Q: What does LAK on r²SCAN geometries give for an O atom (bonded to 3 Ga; 2.87 Å from the defect) at interstitial H (charge -1; as a hydroxyl; nearest metals Ga at 2.4 Å, Zn at 2.6 Å, Ga at 2.6 Å, Ga at 2.6 Å and In at 2.9 Å) in a-In–Ga–Zn–O with cation ratio In:Ga:Zn = 2:1:1 (remark: such values missed their lab check; a learned potential made the glass; the structure isn't a minimum in HSE06; metals trap two of the electrons, and in HSE06 such forms are almost never as stable as charge +1; includes a lasting rearrangement of the glass)?
A: The C_Q (e²qQ/h) of ¹⁷O is 4.48 MHz.